compound & symmetry & system & theory & remark & result \\
\hline
amorphous InGaZnO₄ quenched at 3 K/ps & - & O atom (bonded to 1 In and 3 Zn; 3.03 Å from the defect) at an O vacancy holding one H (charge -1; as H on metal; the missing O was bonded to 2 In and 1 Zn; nearest metals Zn at 1.4 Å, Ga at 1.5 Å, In at 2.4 Å, Zn at 2.9 Å and Zn at 3.5 Å) & HSE06 on r²SCAN geometries & such values missed their lab check; a learned potential made the glass; metals trap two of the electrons, and in HSE06 such forms are almost never as stable as charge +1 & C_Q(¹⁷O) -2.71 MHz \\
F-terminated α-cristobalite SiO₂(101) surface (4.9 F/nm²) after adsorption of 1.2 HF molecules per nm² & - & removal of one surface atom as H2O(g), 1.63 nm² surface cell & HSE06//r²SCAN+rVV10 & not checked against measurements; a rebuilt layer, which a real surface needn't reach; an upper bound & lowest removal energy found among the sites, with any ligands supplied by the surface -0.03 eV \\
amorphous HfO2 with 6.7 OH per nm² & - & reaction [C4H9O3P]H* + HfI4 → [C4H9O3P]HfI3* + HI at a full inhibitor layer of butylphosphonic acid (bound by BuPO3H2 + OH* → PC4H10O3* + H2O; 3.3 per nm²), less one molecule per cell,, 1.19 nm² cell, gas at 10 Pa & transition-state theory on r²SCAN+rVV10 & not checked against measurements; one patch of a glass that a learned potential made; with estimated vibrations & k_B T² d ln k/dT for the reaction from the adsorbed state at 250 °C 0.90 eV; log10 of the pre-exponential factor for the reaction from the adsorbed state in s⁻¹ at 250 °C 13.1; decadic logarithm of the rate coefficient in s⁻¹ for reaction out of the adsorbed state at 250 °C 4.5; log10(k_rev/s⁻¹) at 250 °C 0.0; Arrhenius-form activation energy for release of the gaseous product from the surface at 250 °C 0.67 eV; base-10 logarithm of the Arrhenius A factor for release of the gaseous product from the surface, in s⁻¹, at 250 °C 14.7 \\
scandium monosilicide & Cmcm & Sc_Si center & r²SCAN + defect scattering theory & not checked against measurements & average residual resistivity per at.% over crystal directions, dilute limit 80.0 μΩ cm per at.%; residual resistivity increase per at.% of defects along [100], dilute limit 142 μΩ cm per at.%; specific residual resistivity along the b axis (dilute limit) 81.2 μΩ cm per at.%; c-axis residual resistivity per atomic percent in the dilute limit 16.4 μΩ cm per at.% \\